Simulation summary

At the GGA-PBE level, TaTiC2 [P4/nmm] (2 + 2 superlattice) shows a DOS within ~0.4 eV of E<sub>F</sub> of 0.264 states/eV per atom.
According to GGA-PBEsol, B<sub>6</sub>TiZr<sub>2</sub> [R-3m, rhombohedral] has a DOS within ~0.4 eV of E<sub>F</sub> of 0.114 states/eV per atom, a G<sub>VRH</sub> of 243.9 GPa, a Young's modulus (Voigt–Reuss–Hill average) of 553.7 GPa, a maximum zone-centre vibrational frequency of the computational cell of 830.9 1/cm, a mixing energy relative to TiB<sub>2</sub> and ZrB<sub>2</sub> in the P6/mmm structure of 39.21 meV/atom and a polycrystalline Poisson's ratio ν (Hill average) of 0.135.
At the LDA level, L12 Rh<sub>3</sub>Sc shows a DOS within ~0.4 eV of E<sub>F</sub> of 0.888 states/eV per atom.
According to LDA, TaV3 [Fm-3m] has a DOS within ~0.4 eV of E<sub>F</sub> of 1.493 states/eV per atom and a ΔE<sub>mix</sub> vs. Im-3m V and Im-3m Ta of 43.56 meV/atom.